Simulation summary

TiTl3Cl6 in P2_1/c, No. 14 by r2SCAN+U+rVV10 -> hole effective mass along a direction 7° from [10−1] 2.9 mₑ, hole effective mass along a direction 26° from [101] 9.2 mₑ, hole mass along the b-axis 9.6 mₑ
CsLa(SO4)2 (caesium lanthanum sulfate) in P2_1/c, No. 14 by r²SCAN -> hole mass along the b-axis 3.0 mₑ, effective mass of holes in the c direction 5.2 mₑ
MgTi2VO6 in R3 by r2SCAN+U -> valence-band hole effective mass within the ab plane 8.3 mₑ
Sb4O5F2 in P2_1/c, No. 14 by r2SCAN+rVV10 -> effective mass of holes at 17° to the bc-plane normal 0.49 mₑ, hole mass along the b-axis 0.89 mₑ, hole effective mass at 17° from the c axis 1.4 mₑ
RuK3Cl2F6 in P-3m1, No. 164 by r²SCAN -> valence-band hole effective mass within the ab plane 35 mₑ, effective mass of holes in the c direction 9.6 mₑ
MnNaKH9 in Pnma, No. 62 by r²SCAN -> hole mass along the b-axis 3.3 mₑ, effective mass of holes in the a direction 6.4 mₑ
C10H5Cl2NO2 in P-1, No. 2 by r2SCAN+rVV10 -> hole effective mass along a direction 9° from [111] 3.7 mₑ, hole effective mass along a direction 10° from [1−10] 18 mₑ, hole effective mass along a direction 10° from [11−1] 37 mₑ
FeBaSi4O10 in P4/nmm, No. 129 by r2SCAN+U -> valence-band hole effective mass within the ab plane 32 mₑ
NdSmO2Cl2 in P4mm by r²SCAN -> valence-band hole effective mass within the ab plane 1.7 mₑ, effective mass of holes in the c direction 6.6 mₑ
Fr4TlF5 in I4 by r²SCAN -> valence-band hole effective mass within the ab plane 22 mₑ, effective mass of holes in the c direction 1.4 mₑ
C16H12N2O5Zn in P2_1, No. 4 by r2SCAN+rVV10 -> hole mass along the b-axis 7.5 mₑ, hole effective mass at 6° from the c axis 8.1 mₑ, effective mass of holes at 6° to the bc-plane normal 31 mₑ
NaMoO6As in Pca2_1, No. 29 by r²SCAN -> hole mass along the b-axis 4.3 mₑ, effective mass of holes in the c direction 11 mₑ, effective mass of holes in the a direction 29 mₑ
Na2Mn(SO4)2·2H2O in P21/c by r2SCAN+U -> hole mass along the b-axis 17 mₑ, effective mass of holes in the a direction 24 mₑ
TiNpTlO6 in P312, No. 149 by r²SCAN -> valence-band hole effective mass within the ab plane 10 mₑ, effective mass of holes in the c direction 1.4 mₑ
BaPF7 in P-1, No. 2 by r²SCAN -> effective mass of holes in the a direction 1.2 mₑ
AlSc3Li4Se8 in R-3m, No. 166 by r²SCAN -> valence-band hole effective mass within the ab plane 0.40 mₑ, effective mass of holes in the c direction 3.8 mₑ
CaPtB2O6 in R-3, No. 148 by r²SCAN -> valence-band hole effective mass within the ab plane 2.6 mₑ, effective mass of holes in the c direction 2.1 mₑ
Ag6CaCl8 in P-3, No. 147 by r2SCAN+rVV10 -> valence-band hole effective mass within the ab plane 3.7 mₑ, effective mass of holes in the c direction 3.2 mₑ
C16H12BF4FeNO2 in P-1, No. 2 by r2SCAN+rVV10 -> effective hole mass along a direction 5° from the a axis 10 mₑ, mh* (22° from c*) 24 mₑ, hole effective mass mh* at 20° from the b* axis 39 mₑ
BiSe2 (bismuth diselenide) in C2/m, No. 12 by r2SCAN+rVV10 -> hole mass along the b-axis 0.18 mₑ, effective mass of holes in the a direction 0.23 mₑ, out-of-plane hole effective mass (⊥ ab) 2.3 mₑ
PdTlF4 in C2/c, No. 15 by r²SCAN -> mh* (16° from c*) 2.8 mₑ, effective hole mass along a direction 16° from the a axis 5.1 mₑ, hole mass along the b-axis 6.3 mₑ
InSmRb2I6 in R3, No. 146 by r2SCAN+rVV10 -> valence-band hole effective mass within the ab plane 0.99 mₑ, effective mass of holes in the c direction 1.6 mₑ
Er5O10Se2Cl3 in C2/m, No. 12 by r²SCAN -> hole mass along the b-axis 0.68 mₑ, effective mass of holes in the a direction 18 mₑ
C11H13BrN2O2S2 in P-1, No. 2 by r2SCAN+rVV10 -> hole effective mass at 17° from the c axis 3.2 mₑ, effective mass of holes at 25° to the bc-plane normal 12 mₑ, mh* (⊥ ac plane) 48 mₑ